Computed values

At the HSE06-D3(BJ)//r2SCAN+rVV10 level, the reaction [C6H4S]H* + RuO4 → [C6H4S]ORuO2(OH)* at a full inhibitor layer of benzenethiol (bound by PhSH + NH2* → C6H5S* + NH3; 3.4 per nm²) on amorphous Si3N4 with 4.3 NH2 and 4.3 NH per nm² (1.16 nm² cell) (remark: not checked against measurements; its edge-sharing tetrahedra may be unusually reactive; one patch of a glass that a learned potential made; the slab has a lower form) shows an apparent activation energy relative to the separated reactants of 0.37 eV, an activation barrier relative to the adsorbed state of 0.73 eV and an energy of the adsorbed products relative to the separated reactants of -2.23 eV.